Simulation summary

- the reaction MoCl4* → MoCl3* + Cl* on Mo(110) precovered with 23.2 B per nm², 1.12 nm² cell: rev-vdW-DF2 (remark: the barrier may be too low, as DFT didn't follow the whole path) transition-state Mo–Cl bond length for the bond being broken 3.51 Å, magnitude of the imaginary vibrational wavenumber at the saddle point, slab kept rigid 157 cm^-1, Q_ads^TS (Bader, net) -0.53 e, E_ZPE(TS) − E_ZPE(IS) -0.02 eV